Simulation summary

HISS run on Mn₃B₂ (No. 127), (1 0 1) slab, 5.1 Å slab (remark: doubtful) finished: work function = 4.10 eV
GGA-PBEsol run on WRu12 (Im-3) finished: bulk modulus = 316 GPa
GGA-PBEsol run on HfSeTe (No. 216), (1 0 0) slab, 9.7 Å slab finished: work function = 4.90 eV
GGA-PBEsol run on ordered HfSn₀.₅Ge₀.₅O₄ (No. 47), neutral germanium on the tin site (Ge_Sn), 48-atom simulation cell, with respect to the elemental phases finished: formation energy = -0.06 eV
GGA-PBEsol run on ordered MoAs₀.₅P₀.₅ (No. 187), neutral missing phosphorus atom (v_P), 36 atoms per supercell finished: density of states within about 0.4 eV of the Fermi level = 0.544 states/eV per atom
r²SCAN run on Ge₃Si₄C₃ (No. 8), neutral missing silicon atom (v_Si) (next to 3 Ge and 1 Si), 30 atoms per supercell finished: mean outward shift of the defect site's first shell of neighbours = -0.279 Å, largest shift of a host atom = 0.426 Å
DFT-LDA run on LaYBi2 (R-3m) finished: bulk modulus = 61 GPa
r2SCAN+D3(BJ)-ATM+SOC run on LaRhAgGa₂ (No. 129) (remark: doubtful: it includes the strain energy of another functional's geometry) finished: formation energy = -0.64 eV per atom
HISS run on LaCu₂SnSb (No. 67), substitutional palladium on the copper site (Pd_Cu) (5-fold site), site fraction 1/12 finished: density of states within about 0.4 eV of the Fermi level = 0.142 states/eV per atom
r2SCAN+SOC run on Au₃In₄Sb₂ (No. 71), (0 1 0) slab, 4.7 Å slab (remark: doubtful) finished: density of states within about 0.2 eV of the Fermi level = 0.332 states/eV per atom
HSE12s run on SrAuSi (No. 187), substitutional lead on the silicon site (Pb_Si), site fraction 1/8 finished: density of states within about 0.4 eV of the Fermi level = 0.457 states/eV per atom
r2SCAN+rVV10 run on ordered W₀.₂₅Mo₀.₇₅STe (No. 187) finished: lattice constant a = 3.339 Å, lattice constant c = 26.74 Å
N12 run on TaSiTe (No. 129), substitutional bromine on the tellurium site (Br_Te), site fraction 1/8 finished: density of states within about 0.4 eV of the Fermi level = 0.483 states/eV per atom
HSEsol run on UCdO₄ (No. 65), (0 1 0) slab, 3.5 Å slab finished: ionization potential = 7.67 eV
HSE run on KCuO2 (Cmcm), (100) surface, 6.7 Å film finished: mean distance to the nearest neighbour = 2.000 Å, distance between the film's outermost nuclei = 4.402 Å, shortest distance between two atoms = 1.807 Å
SevenNet-l3i5+D3(BJ) (machine-learned potential) run on ordered MoSe₁.₇₅S₀.₂₅ (No. 160), 2D slab, 2 layers thick finished: cleavage energy = 0.54 J/m²
HSE run on TiTaW (P3m1), (11-20) surface, 11.3 Å film (remark: doubtful: it includes the strain energy of another functional's geometry) finished: surface energy = 2.71 J/m²
DFT-LDA run on MgVO₃ (No. 63), (0 1 0) slab, 5.1 Å slab finished: electron affinity = 3.85 eV
HISS run on TiRuSi (No. 62) finished: density of states within about 0.4 eV of the Fermi level = 0.126 states/eV per atom
r²SCAN run on ordered Mg₀.₂Cd₀.₄Hg₀.₄Te (No. 160) finished: calculated smallest direct gap = 0.441 eV
r²SCAN run on Co₂AlSi₂ (No. 164), substitutional iridium on the aluminum site (Ir_Al), site fraction 1/6 finished: substitution energy = 2.28 eV
GGA-PBEsol run on HgInPSe (R3m), (11-20) surface, 12.6 Å film finished: surface energy = 0.42 J/m²
HISS run on NaNb₃O₈ (No. 59), substitutional zirconium on the niobium site (Zr_Nb) (4-fold site), site fraction 1/12 finished: calculated gap between filled and empty levels = 2.353 eV, net spin moment of the cell = 1 μB, largest spin moment on one atom = 0.483 μB
GGA-PBEsol run on Nb₃MoRu₂, (010)-oriented film, ~13 Å slab cut parallel to {110} of the cubic parent structure, with Ir occupying the outermost Ru sites finished: density of states within about 0.2 eV of the Fermi level = 0.650 states/eV per atom
r2SCAN+rVV10 run on TiV₂NiSi₂ (No. 166), (11-20) slab, 3.7 Å slab finished: density of states within about 0.2 eV of the Fermi level = 1.091 states/eV per atom
r2SCAN-L run on SnPtGe (No. 216) finished: density of states within about 0.2 eV of the Fermi level = 0.387 states/eV per atom, mean Fermi velocity = 7.972 10⁵ m/s
DFT-LDA run on Ag₅Hg₄P₈Cl₅ (No. 12), neutral missing silver atom (v_Ag) (3-fold site), 44-atom simulation cell, with respect to the elemental phases (remark: doubtful: it includes the strain energy of another functional's geometry) finished: formation energy = 1.21 eV
HISS run on ordered Mg₀.₅Cd₀.₅Se₀.₂₅Te₀.₇₅ (No. 160) finished: calculated widest gap near the Fermi level = 1.882 eV, calculated gap between filled and empty levels = 1.882 eV
GGA-PBEsol run on TiTaMoCo (F-43m), (110) surface, 8.7 Å film finished: density of states within about 0.2 eV of the Fermi level = 0.852 states/eV per atom
r²SCAN run on FeIr₄Zn (No. 123), (1 0 1) slab, 10.5 Å slab (remark: not the ground state) finished: calculated band gap = 0.00 eV
rVV10 run on ZrNb₂MoS₈ (No. 156), substitutional bismuth on the niobium site (Bi_Nb) (site 1 of 2), site fraction 1/6 finished: lattice constant a = 3.442 Å, lattice constant c = 24.64 Å, mean distance from the doped site to its 6 nearest neighbours = 2.808 Å, change in volume per atom = 3.049 %
HSE run on MgZn2O3 (P21/m), Cd substituting for Zn (site 2 of 2), 1 in 8 (remark: doubtful: it includes the strain energy of another functional's geometry) finished: substitution energy = 1.39 eV